Ag<sub>5</sub>F<sub>7</sub> (space group P-1) by r2SCAN → magnetic moment 0.00 μB/atom
EuKS<sub>4</sub>Si (space group P2<sub>1</sub>) by r2SCAN → magnetic moment 0.86 μB/atom